{"formula": "HfZrO4", "sg": "Pc", "case": "W on Hf's site next to interstitial H, net spin 1 μB at charge -2 and 0 μB at charge -3, in a metastable form at charge -2", "xc": "hybrid DFT (HSE06)", "remark": "such energies were too low in their lab check", "vertical absorption energy for exciting an electron from the defect at charge -3 to the conduction band [eV]": 1.75}
{"formula": "m-hafnium dioxide", "case": "(In(Hf) + H(i)) complex, total spin moment of 0 μB in the 0 charge state and 1 μB in the -1 charge state", "xc": "DFT (r2SCAN)", "remark": "one charge is never the lowest (negative U); one charge would lose its carrier to a band; such energies were too low in their lab check", "vertical absorption energy for exciting an electron from the defect at charge -1 to the conduction band [eV]": 0.66}
{"formula": "sapphire (aluminium oxide)", "case": "point defect Ta(i), N↑ − N↓ equivalent to 1 μB at q = 0 and 2 μB at q = -1, higher-lying local minimum at q = 0", "xc": "hybrid DFT (HSE06)", "remark": "one charge is never the lowest (negative U); the spin is unsure; such energies were too low in their lab check", "vertical absorption energy for exciting an electron from the defect at charge -1 to the conduction band [eV]": 3.01, "vertical emission energy for radiative capture of a hole by the defect in charge state -1 [eV]": 5.10}
{"formula": "BN", "sg": "F-43m", "case": "N on B's site, net spin 0 μB at charge 0 and 1 μB at charge -1", "xc": "DD-r2SCAN", "remark": "a lower electronic state was found; such values missed their lab check", "vertical absorption energy for exciting an electron from the defect at charge -1 to the conduction band [eV]": 3.71, "vertical emission energy for radiative capture of a hole by the defect in charge state -1 [eV]": 2.97}
{"formula": "beta-trisilicon tetranitride", "sg": "P63/m, #176", "case": "(O(N) + H(i)) complex, N site type: 3 × Si at mean 1.74 Å, spin polarization 1 μB at q = -1 and 0 μB at q = -2, metastable minimum used for q = -1", "xc": "HISS", "remark": "one charge is never the lowest (negative U); it has rearranged away from the named sites; the pair isn't bound at some charges; such values missed their lab check", "vertical absorption energy for exciting an electron from the defect at charge -2 to the conduction band [eV]": 4.07, "vertical emission energy for radiative capture of a hole by the defect in charge state -2 [eV]": 2.55}
{"formula": "cubic yttrium(III) oxide", "case": "point defect Sn(Y), Y site in a shell of 6 O, mean radius 2.28 Å, charge states -2 and -3 with net moments of 1 μB and 0 μB respectively", "xc": "hybrid DFT (HSE06)", "remark": "one charge is never the lowest (negative U); such energies were too low in their lab check", "vertical absorption energy for exciting an electron from the defect at charge -3 to the conduction band [eV]": 1.25}
{"formula": "alpha-quartz silicon dioxide", "case": "point defect Tc(Si), total spin moment of 4 μB in the -1 charge state and 3 μB in the -2 charge state", "xc": "DFT (r2SCAN)", "remark": "such energies were too low in their lab check", "vertical absorption energy for exciting an electron from the defect at charge -2 to the conduction band [eV]": 1.47, "vertical emission energy for radiative capture of a hole by the defect in charge state -2 [eV]": 5.14}
{"formula": "C", "sg": "Fd-3m", "case": "Co on C's site, net spin 2 μB at charge -1 and 3 μB at charge -2", "xc": "DFT (r2SCAN)", "remark": "such energies were too low in their lab check", "vertical absorption energy for exciting an electron from the defect at charge -2 to the conduction band [eV]": 0.39, "vertical emission energy for radiative capture of a hole by the defect in charge state -2 [eV]": 3.97, "vertical hole photoionization energy of the defect in charge state -1 [eV]": 4.34}
{"formula": "GaN (gallium(III) nitride)", "case": "(F(N) + S(N)) complex, N↑ − N↓ equivalent to 0 μB at q = +3 and 1 μB at q = +2, higher-lying local minimum at q = +3", "xc": "hybrid DFT (HSE06)", "remark": "one charge is never the lowest (negative U); the pair isn't bound at some charges; such energies were too low in their lab check", "vertical absorption energy for exciting an electron from the defect at charge +2 to the conduction band [eV]": 2.57, "vertical emission energy for radiative capture of a hole by the defect in charge state +2 [eV]": 0.64}
{"formula": "wurtzite AlN", "sg": "P63mc", "case": "Cl on N's site, net spin 0 μB at charge +2 and 1 μB at charge +1", "xc": "hybrid DFT (HSE06)", "remark": "such energies were too low in their lab check", "vertical absorption energy for exciting an electron from the defect at charge +1 to the conduction band [eV]": 2.28, "vertical emission energy for radiative capture of a hole by the defect in charge state +1 [eV]": 3.32}
{"formula": "wurtzite ZnO", "sg": "P63mc", "case": "Cu on Zn's site next to a vacancy of Zn, net spin 2 μB at charge -1 and 1 μB at charge -2, in a metastable form at charge -1", "xc": "DFT (r2SCAN)", "remark": "such energies were too low in their lab check", "vertical absorption energy for exciting an electron from the defect at charge -2 to the conduction band [eV]": 0.78, "vertical emission energy for radiative capture of a hole by the defect in charge state -2 [eV]": 0.48}
{"formula": "anatase TiO2", "sg": "I41/amd", "case": "Zn on Ti's site, net spin 2 μB at charge +2 and 1 μB at charge +1", "xc": "hybrid DFT (HSE06)", "remark": "the same atoms are lower as another defect; the host also self-traps holes; such energies were too low in their lab check", "vertical hole photoionization energy of the defect in charge state +2 [eV]": 2.03}
{"formula": "beta-gallia", "case": "point defect Sb(Ga), Ga site in a shell of 6 O, mean radius 2.00 Å, charge states +2 and +1 with net moments of 0 μB and 1 μB respectively", "xc": "DFT (r2SCAN)", "remark": "one charge is never the lowest (negative U); such energies were too low in their lab check", "vertical absorption energy for exciting an electron from the defect at charge +1 to the conduction band [eV]": 1.38}
{"formula": "monoclinic ZrO2", "sg": "P21/c", "case": "Tc on Zr's site, net spin 2 μB at charge -3 and 1 μB at charge -4, in a metastable form at charge -3", "xc": "DD-r2SCAN", "remark": "one charge is never the lowest (negative U); such values missed their lab check", "vertical absorption energy for exciting an electron from the defect at charge -4 to the conduction band [eV]": 2.20}
{"formula": "Si (elemental silicon)", "case": "(C(Si) + F(i)) complex, total spin moment of 0 μB in the +1 charge state and 1 μB in the 0 charge state", "xc": "HISS", "remark": "one charge is never the lowest (negative U); such values missed their lab check", "vertical absorption energy for exciting an electron from the defect at charge 0 to the conduction band [eV]": 0.39, "vertical emission energy for radiative capture of a hole by the defect in charge state 0 [eV]": 1.03}
{"formula": "alpha-beryllia", "case": "point defect H(i), N↑ − N↓ equivalent to 0 μB at q = +1 and 1 μB at q = 0, higher-lying local minimum at q = +1", "xc": "HISS", "remark": "one charge is never the lowest (negative U); such values missed their lab check", "vertical absorption energy for exciting an electron from the defect at charge 0 to the conduction band [eV]": 8.70, "vertical emission energy for radiative capture of a hole by the defect in charge state 0 [eV]": 2.14, "vertical hole photoionization energy of the defect in charge state +1 [eV]": 10.82}